Si0.5Ge0.5(100)-(2×1), with one H on each dimer atom versus amorphous SiO2 with 4.1 OH per nm², initial uptake of (cyclopentadienyl)tris(dimethylamido)hafnium with no inhibitor, precursor at 10 Pa
functional: transition-state theory on optB88-vdW//r²SCAN+rVV10 (no better than guessing on published processes)
remark: r2SCAN+rVV10 missed its lab check on sticking probabilities; first steps on ideal surfaces, not a film's selectivity; one patch of a glass that a learned potential made; the slab has a lower form; this approach missed its lab check on selectivity
log10 of the uptake rate on H-terminated SiGe over that on SiO2 (150 °C): -0.7
log10 of the uptake rate on H-terminated SiGe over that on SiO2 (250 °C): -1.7
log10 of the uptake rate on H-terminated SiGe over that on SiO2 (350 °C): -2.4